First-principles data

compound  symmetry  system  theory  result
ScNiRu  Imma  (101) surface, ending in half a plane of Ni over Sc  r2SCAN  outward relaxation of surface Ni atoms relative to the slab center -0.11 Å
BaPd3Cu2  No. 191  (10-10) surface, terminated by Cu over 2 Pd  r2SCAN  vacuum work function 5.04 eV
KSn2Cl5  No. 140  (001) surface, terminated by a half layer of Sn2Cl over 2 Cl  r²SCAN+rVV10  outward relaxation of surface Sn atoms relative to the slab center -0.17 Å; outward relaxation of surface Cl atoms relative to the slab center 0.62 Å
NaP15  No. 2  (1-10) surface, terminated by a half layer of Na over P, from the bulk band edges  HSE06  E_vac − E_VBM 5.19 eV